[rVV10] NO9V4 in P1, triclinic, dopants close together (remark: doubtful: the reference from which the result counts may be unsound): pair interaction energy E_int (negative values indicate attraction) = -0.113 eV
[HSE06] Ge2MgSb7Te14 in P3m1, trigonal, dopant pair: middle (remark: doubtful: it includes the strain energy of another functional's geometry): pair interaction energy E_int (negative values indicate attraction) = 0.097 eV